## Al1 Cu1 Pt2 (Pmmm), neutral v_Al, 32-atom cell, from the pure elements
r2SCAN+SOC results
remark: doubtful: it includes the strain energy of another functional's geometry
defect formation energy: 3.17 eV

## BaMgPdZn (R3m), neutral Ba vacancy, 32-atom cell, from the pure elements
r2SCAN meta-GGA results
defect formation energy: 2.37 eV